Simulation summary

Crystal	Case	Theory	Remark	Result
freestanding (001)-oriented ZrO2 thin film 6 cation layers thick, cut from the ferroelectric orthorhombic Pca2_1 phase	polar axis ∥ c, biaxial strain ε = -1.5%, 1 × (OH⁻ on the +P face, H⁺ on the −P face) added per 26 Å² surface cell	one-shot HSE06 on r²SCAN+rVV10 orbitals and geometries	not checked against measurements; sensitive to the arrangement of H; the k-mesh can miss a band edge	ionisation energy (polarization's positive face) 6.96 eV; ionisation energy (polarization's negative face) 7.42 eV; electron affinity (polarization's positive face) 2.38 eV; electron affinity (polarization's negative face) 2.85 eV; theoretical band gap (counting any surface states) 4.58 eV
a free-standing (100) film of 6 cation layers cut from monoclinic (P21/c) Hf0.5Zr0.5O2	Hf and Zr in alternate planes, at -3% biaxial strain, bare	HSE06 on r²SCAN+rVV10 geometries	this method missed its lab check; the k-mesh can miss a band edge	ionisation energy (from the bulk band edge, mean of both faces) 8.48 eV
a free-standing (001) film of 2 cation layers cut from polar orthorhombic (Pca21) HfO2	polar axis c, with 1 × (OH⁻ added on the positive face and H⁺ added on the negative face) per 26 Å² cell	one-shot HSE06 on r²SCAN+rVV10 orbitals and geometries	this method missed its lab check; sensitive to the arrangement of H; the k-mesh can miss a band edge	ionisation energy (from the bulk band edge, polarization's positive face) 7.79 eV; ionisation energy (from the bulk band edge, polarization's negative face) 7.48 eV
(001)-cut slab of θ-Al2O3 (C2/m) with 6 cationic layers and vacuum on both sides	planes indexed in a 11.8 × 2.9 × 5.6 Å lattice, (2×1) surface mesh, loading of 2 HF/34 Å² on each face	one-shot HSE06 on r²SCAN+rVV10 orbitals and geometries	not checked against measurements; sensitive to the arrangement of H; the k-mesh can miss a band edge	ionisation energy (mean of both faces) 9.14 eV; electron affinity (mean of both faces) 2.33 eV; theoretical band gap (counting any surface states) 6.81 eV
a free-standing (210) film of 16 cation layers cut from rock salt (Fm-3m) MgO	2×1 cell, with 4 H2O taken up on each face per 39 Å² cell	r²SCAN+rVV10	the same calculation in HSE06 missed its lab check; sensitive to the arrangement of H; the k-mesh can miss a band edge	ionisation energy (from the bulk band edge, mean of both faces) 4.13 eV
c-CeO2(110) (fluorite, Fm-3m, free-standing slab, 8 cation layers)	42 Å² surface cell, 4 H2O added to each of the top and bottom faces	r²SCAN+rVV10	not checked against measurements; sensitive to the arrangement of H; the k-mesh can miss a band edge	ionisation energy (mean of both faces) 6.65 eV; electron affinity (mean of both faces) 4.47 eV; theoretical band gap (counting any surface states) 2.18 eV
a free-standing (11-20) film of 5 cation layers cut from α (corundum, R-3c) Ga2O3	indexed on a 5.0 × 5.0 × 13.4 Å cell, bare	r²SCAN+rVV10	the same calculation in HSE06 missed its lab check; the k-mesh can miss a band edge	ionisation energy (from the bulk band edge, mean of both faces) 8.39 eV
a free-standing (100) film of 6 cation layers cut from α-PbO2-type (Pbcn) SnO2	indexed on a 4.7 × 5.7 × 5.2 Å cell, with 2 HF taken up on each face per 30 Å² cell	r²SCAN+rVV10	the same calculation in HSE06 missed its lab check; sensitive to the arrangement of H; the k-mesh can miss a band edge	ionisation energy (from the bulk band edge, mean of both faces) 8.63 eV
a free-standing (0001) film of 2 cation layers cut from wurtzite (P63mc) GaN	2×2 cell, with 3 × (F⁻ added on the positive face and H⁺ added on the negative face) per 35 Å² cell	r²SCAN+rVV10	not checked against measurements; sensitive to the arrangement of H; the k-mesh can miss a band edge	ionisation energy (polarization's positive face) 7.17 eV; ionisation energy (polarization's negative face) 4.24 eV; electron affinity (polarization's positive face) 4.71 eV; electron affinity (polarization's negative face) 1.79 eV; theoretical band gap (counting any surface states) 2.45 eV
unsupported (100) slab of rutile TiO2 (space group P42/mnm) containing 5 cation layers	before adsorption	one-shot HSE06 on r²SCAN+rVV10 orbitals and geometries	this method missed its lab check; the k-mesh can miss a band edge	ionisation energy (from the bulk band edge, mean of both faces) 8.39 eV
a free-standing (10-10) film of 6 cation layers cut from wurtzite (P63mc) AlN	2×1 cell, with 1 H2O taken up on each face per 31 Å² cell	one-shot HSE06 on r²SCAN+rVV10 orbitals and geometries	not checked against measurements; sensitive to the arrangement of H; the k-mesh can miss a band edge	ionisation energy (mean of both faces) 5.00 eV; electron affinity (mean of both faces) 1.10 eV; theoretical band gap (counting any surface states) 3.90 eV
slab model of the monoclinic HfO2 (-111) surface (P21/c, free-standing, 6 cation layers)	bare, doped with 1 Y for Hf and 1 interstitial H per 44 Å² cell, dopants in the outermost cation layer	one-shot HSE06 on r²SCAN+rVV10 orbitals and geometries	not checked against measurements; the k-mesh can miss a band edge	ionisation energy (face near the dopants) 6.61 eV; ionisation energy (far face) 7.60 eV; electron affinity (face near the dopants) 1.21 eV; electron affinity (far face) 2.20 eV; theoretical band gap (counting any surface states) 5.40 eV
unsupported (10-10) nanosheet of 6 cation layers taken from the wurtzite polymorph of ZnO (P6_3mc)	(2×1) surface cell of 34 Å², 3 H2O adsorbed per side	one-shot HSE06 on r²SCAN+rVV10 orbitals and geometries	not checked against measurements; some molecules are loosely bound and turn easily; sensitive to the arrangement of H; the k-mesh can miss a band edge	ionisation energy (mean of both faces) 7.25 eV; electron affinity (mean of both faces) 4.33 eV; theoretical band gap (counting any surface states) 2.91 eV
slab model of the monoclinic Hf0.5Zr0.5O2 (-111) surface (P21/c, free-standing, 6 cation layers)	Hf and Zr in alternate planes, bare, doped with 1 Si for Hf per 44 Å² cell, dopants in the second cation layer	one-shot HSE06 on r²SCAN+rVV10 orbitals and geometries	not checked against measurements; the k-mesh can miss a band edge	ionisation energy (face near the dopants) 7.17 eV; ionisation energy (far face) 7.58 eV; electron affinity (face near the dopants) 2.23 eV; electron affinity (far face) 2.63 eV; theoretical band gap (counting any surface states) 4.94 eV
slab model of the monoclinic HfO2 (001) surface (P21/c, free-standing, 6 cation layers)	2×1 cell, bare, doped with 1 Al for Hf and 1 interstitial H per 53 Å² cell, dopants in the second cation layer	r²SCAN+rVV10	not checked against measurements; the k-mesh can miss a band edge	ionisation energy (face near the dopants) 7.15 eV; ionisation energy (far face) 7.40 eV; electron affinity (face near the dopants) 2.96 eV; electron affinity (far face) 3.22 eV; theoretical band gap (counting any surface states) 4.19 eV